Computed values

Crystal & Case & Method & d(Cu–I) for the bond broken by the reaction [Å] & MBO of the Cu–I bond that breaks in the reaction & d(H–Si) for the bond broken by the reaction [Å] & MBO of the H–Si bond that breaks in the reaction & r_Cu–Si (bond formed during the reaction) [Å] & Cu-Si Mayer bond order (bond formed by the reaction) \\
\hline
CuI···SiH₂Cl₂ precursor complex on the gas-phase silylation pathway to Cu(SiHCl₂) + HI & singlet & ωB97X-D3(BJ) & 2.37 & 1.03 & 1.47 & 0.95 & 2.89 & 0.09 \\